clean W(110), surface W atom (bonded to H and 10 W, and to B of the adsorbate; level with the adsorbate-free surface's top heavy atom; one of 2 alike) beside the adsorbed product of the step B2H6 → H* + B2H5* (B2H6 dissociates at its B-H bond), adsorbed at a surface density of 0.88 × 10¹⁴ per cm² by r2SCAN+rVV10 (remark: the product may have lower forms) => bonded W–H distance 1.90 angstrom, shortest W-W bond distance 2.71 angstrom, longest W–W bond 3.18 angstrom, W–B bond length to the adsorbate 2.27 angstrom